| Formula | Case | Theory | Remark | Result |
|---|---|---|---|---|
| surface-fluorinated monoclinic HfO2(-111) (F areal density 18.3 nm⁻²) | one impact of a neutral 35 eV Ar atom, incident along the normal, aimed at a point 0.1 Å from the highest atom, which is F, on a line that passes 0.08 Å from F 1.8 Å above the top and 0.69 Å from Hf at the top, slab at 0 K, depths below the host's highest atom, negative above it | r2SCAN molecular dynamics | one trajectory, not a mean | nearest-neighbor distance dNN of the projectile at 82.7 fs 2.95 Å; nearest-neighbor distance dNN of the projectile at 124 fs 3.46 Å; nearest-neighbor distance dNN of the projectile at 166 fs 3.61 Å |
| initially bare W(110), after adding 14.2 F per nm² | one impact of a neutral 15 eV Ar atom, incident along the normal, on a line that passes 1.68 Å from F 1.6 Å above the top and 1.37 Å from F 1.3 Å above the top, slab at 0 K, depths below the host's highest atom, negative above it | r2SCAN molecular dynamics | one trajectory, not a mean | nearest-neighbor distance dNN of the projectile at 71.4 fs 2.19 Å; nearest-neighbor distance dNN of the projectile at 87 fs 2.37 Å; nearest-neighbor distance dNN of the projectile at 101.1 fs 2.73 Å; nearest-neighbor distance dNN of the projectile at 114.6 fs 3.03 Å; nearest-neighbor distance dNN of the projectile at 127.9 fs 3.40 Å |
| bare Si0.5Ge0.5(100), with buckled dimers (p(2×2)) | one impact of a neutral 50 eV Ar atom, incident at 75° from the normal, on a line that passes 1.37 Å from Ge 1.4 Å below the top and 1.78 Å from Si 0.9 Å below the top, slab at 0 K, depths below the host's highest atom, negative above it | r2SCAN molecular dynamics | one trajectory, not a mean | nearest-neighbor distance dNN of the projectile at 25.9 fs 3.71 Å; nearest-neighbor distance dNN of the projectile at 30.1 fs 3.92 Å; nearest-neighbor distance dNN of the projectile at 72 fs 3.04 Å; nearest-neighbor distance dNN of the projectile at 99.5 fs 1.91 Å; nearest-neighbor distance dNN of the projectile at 111 fs 2.67 Å; nearest-neighbor distance dNN of the projectile at 158.6 fs 2.33 Å |
| initially bare Si(100), with buckled dimers (p(2×2)), after adding 13.5 F per nm² | one impact of a neutral 50 eV Ar atom, incident at 30° from the normal, on a line that passes 1.53 Å from F 1.0 Å above the top and 1.74 Å from F 0.9 Å above the top, slab at 0 K, depths below the host's highest atom, negative above it | r2SCAN molecular dynamics | one trajectory, not a mean | nearest-neighbor distance dNN of the projectile at 0.8 fs 3.24 Å; nearest-neighbor distance dNN of the projectile at 5 fs 2.68 Å; nearest-neighbor distance dNN of the projectile at 9.2 fs 2.19 Å; nearest-neighbor distance dNN of the projectile at 13.5 fs 1.83 Å; nearest-neighbor distance dNN of the projectile at 17.9 fs 1.77 Å; nearest-neighbor distance dNN of the projectile at 22.3 fs 2.02 Å |
| rearranged form of amorphous Si3N4 with F and NH | one impact of a neutral 5 eV H atom, incident along the normal, aimed at a point 0.1 Å from the highest Si atom, on a line that passes 0.69 Å from F 0.6 Å above the top and 0.10 Å from Si 0.8 Å below the top, slab at 0 K, depths below the host's highest atom, negative above it | r2SCAN molecular dynamics | one trajectory, not a mean; a learned potential made the glass | nearest-neighbor distance dNN of the projectile at 14.6 fs 1.57 Å; nearest-neighbor distance dNN of the projectile at 16.9 fs 1.70 Å; nearest-neighbor distance dNN of the projectile at 24.1 fs 0.93 Å; nearest-neighbor distance dNN of the projectile at 26.4 fs 1.18 Å; nearest-neighbor distance dNN of the projectile at 36.7 fs 2.54 Å; nearest-neighbor distance dNN of the projectile at 44.1 fs 1.52 Å |
| α-cristobalite SiO2(101) with 4.9 single silanols per nm² | one impact of a neutral 50 eV Ar atom, incident along the normal, aimed at a point 0.1 Å from the highest Si atom, on a line that passes 0.87 Å from O at the top and 1.68 Å from H 0.1 Å above the top, slab at 0 K, depths below the host's highest atom, negative above it | r2SCAN molecular dynamics | one trajectory, not a mean | nearest-neighbor distance dNN of the projectile at 0.8 fs 3.31 Å; nearest-neighbor distance dNN of the projectile at 5 fs 2.69 Å; nearest-neighbor distance dNN of the projectile at 9.2 fs 2.10 Å; nearest-neighbor distance dNN of the projectile at 13.4 fs 1.64 Å; nearest-neighbor distance dNN of the projectile at 19 fs 1.65 Å; nearest-neighbor distance dNN of the projectile at 25.6 fs 1.62 Å |
| unpassivated a-InGaZnO4 | one impact of a neutral 5 eV H atom, incident along the normal, aimed at a point 0.1 Å from the highest In atom, on a line that passes 1.69 Å from O at the top and 0.10 Å from In 1.2 Å below the top, slab at 0 K, depths below the host's highest atom, negative above it | r2SCAN molecular dynamics | one trajectory, not a mean; a learned potential made the glass | nearest-neighbor distance dNN of the projectile at 0.3 fs 2.86 Å; nearest-neighbor distance dNN of the projectile at 2.3 fs 2.39 Å; nearest-neighbor distance dNN of the projectile at 4.3 fs 1.99 Å; nearest-neighbor distance dNN of the projectile at 6.4 fs 1.60 Å; nearest-neighbor distance dNN of the projectile at 8.6 fs 1.18 Å; nearest-neighbor distance dNN of the projectile at 10.2 fs 1.40 Å |
| reconstructed amorphous Al2O3 with F | one impact of a neutral 35 eV Ar atom, incident along the normal, aimed at a point 0.1 Å from the highest atom, which is F, on a line that passes 0.07 Å from F 1.3 Å above the top and 0.98 Å from Al at the top, slab at 0 K, depths below the host's highest atom, negative above it | r2SCAN molecular dynamics | one trajectory, not a mean; a learned potential made the glass | nearest-neighbor distance dNN of the projectile at 1 fs 3.22 Å; nearest-neighbor distance dNN of the projectile at 6 fs 2.57 Å; nearest-neighbor distance dNN of the projectile at 11 fs 1.94 Å; nearest-neighbor distance dNN of the projectile at 17.2 fs 1.44 Å; nearest-neighbor distance dNN of the projectile at 18.3 fs 1.43 Å; nearest-neighbor distance dNN of the projectile at 30.9 fs 2.50 Å |